DFT results

Within PBEsol, TiCo2Si (Fm-3m) is found to have a volume of 11.5 Å³ per atom. MoAu₂ (Cmcm, No. 63) was studied in EAM (force field), where its volume equals 17.3 Å³ per atom. RbWCl6 (R-3m) was studied in r²SCAN, where its volume equals 28.3 Å³ per atom. Within HSE06, HfAgAu₃ (Amm2, No. 38) is found to have a volume of 18.2 Å³ per atom. ScYAsBi (R3m, No. 160) was studied in HSE06, where its volume equals 25.6 Å³ per atom. 1T-VS₂ was studied in r²SCAN+D3(BJ), where its volume equals 17.4 Å³ per atom. Within PET-MAD-S 1.6 (machine-learned potential), Li₂BaAs₂ (I4/mmm, No. 139) is found to have a volume of 21.9 Å³ per atom. Within HSE06, InAlSb2 (P-4m2) is found to have a volume of 32.1 Å³ per atom. Y₃AlN₄ (Pm3̄m, No. 221) was studied in PET-OMat-S (machine-learned potential), where its volume equals 13.6 Å³ per atom. Within PET-OMAD-S (machine-learned potential), La₆C₂N (C2/m, No. 12) is found to have a volume of 25.6 Å³ per atom. Within PBEsol, ordered SrCuInSe₂.₅S₀.₅ (Cm, No. 8) is found to have a volume of 22.5 Å³ per atom. Fe₅Al₆ (Immm, No. 71) was studied in MACE-MPA-0 (machine-learned potential), where its volume equals 12.6 Å³ per atom.